Calculated properties

Task: estimate the rev-vdW-DF2 result for the reaction CO* → C* + O* on Si-terminated C49-TiSi2(021) (axes a < c < b) (remark: not checked against measurements).
Answer: reaction energy with each species adsorbed separately -1.69 eV

Task: estimate the PBE0-D3(BJ) result for gaseous SbMe2(SH).
Answer: d(Sb-C), centre to ligand 2.152 Å, d(Sb-S), centre to ligand 2.434 Å, intrinsic atomic orbital charge on the central Sb 0.74 e and Bader charge of the central Sb atom 1.12 e

Task: estimate the r2SCAN ΔSCF on r2SCAN+rVV10 geometries result for a Cl atom (in Cl2Ge; bonded to Ge) of reacted GeCl4 (split into Cl2Ge (on O and Ru) and 2 × Cl (on Ru)) on O-precovered Ru(0001) (0.25 ML, hcp sites, 2×2) (adsorbed at an areal density of 0.99/nm²) (remark: its lab check passed, but had no case like this; other products may be lower).
Answer: Fermi-referenced Cl 2p3/2 XPS binding energy calibrated to a single measured peak 198.47 eV

Q: What does r2SCAN meta-GGA give for vacancy-mediated Ru diffusion in TaTiN2 (space group I41/amd, tetragonal) (alloy with ordered site occupancy, diffusing atom at a N lattice site, forming a pair with a missing N atom)?
A: The q_Bader(Ru) at the transition state is -1.20 e, the μ(Ru) at the transition state is 0.0 μB, the defect relaxation volume in the saddle-point configuration is 16.7 Å^3, the shortest Ru–N separation in the transition-state geometry is 2.02 Å, the shortest Ru–Ti separation in the transition-state geometry is 2.27 Å and the shortest Ru–Ta separation in the transition-state geometry is 2.39 Å.

Task: estimate the r2SCAN+rVV10 result for the initially bare amorphous Al2O3 surface at an adsorbed HF coverage of 9.9 nm⁻² (1.11 nm² surface cell) (remark: a rebuilt layer, which a real surface needn't reach; one patch of a glass that a learned potential made; the slab may be too thin).
Answer: ⟨q_Bader⟩ before modification, surface O sites taking up 1 added H -1.71 e, avg. Bader partial charge, surface O carrying 1 added H, after modification -1.51 e, initial mean bond distance to back-bonded Al neighbours, intact bonds, for surface O that takes up 1 added H 1.746 Å and mean interatomic distance along intact O–Al back bonds in the modified surface, for surface O binding 1 added H 1.844 Å

Q: What does PBEsol on HSE06 geometries give for the N–C complex (N_Si–C_Si) in Si-I (charge 0, spin 1/2, about C3v symmetry, nucleus: C with 3 Si at 1.90 Å, part of the defect and with the most spin) (remark: sensitive to the k-mesh; rough, as it's sensitive to the k-mesh)?
A: The isotropic HFCC for ¹³C is 19.9 MHz and the ¹³C anisotropic hyperfine parameter b (A∥ = a + 2b) is 14.7 MHz.

Task: estimate the RPBE//rev-vdW-DF2 result for the TiSi(210) surface reaction CH3CH2CH2CH* → CH3CH2CH2C* + H* (Si-terminated slab, cell edges b < c < a) (remark: not checked against measurements).
Answer: reaction energy with each species adsorbed separately 0.45 eV

Q: What does transition-state theory on ωB97M-V//r2SCAN+rVV10 give for the reaction O-H* + Ru(EtCp)2 → O-Ru(EtCp)* + EtCpH (Ru(EtCp)2 = bis(ethylcyclopentadienyl)ruthenium) at a full inhibitor layer of butyl(dimethylamino)dimethylsilane (bound by SiMe2(nBu)(NMe2) + H* → SiC6H15* + C2H7N; 2.1 per nm²), less one molecule per cell, on amorphous SiO2 with 4.1×10¹⁴ OH/cm² (1.45 nm² periodic slab, gas held at 10 Pa) (remark: not checked against measurements; an unconfirmed saddle; one patch of a glass that a learned potential made; the separated products may be too high; the slab has a lower form; with estimated vibrations)?
A: The log10 of the net rate per site in s⁻¹ at 150 °C, ignoring competing reactions is -20.9, the log10 of the net rate per site in s⁻¹ at 250 °C, ignoring competing reactions is -16.6 and the log10 of the net rate per site in s⁻¹ at 350 °C, ignoring competing reactions is -13.7.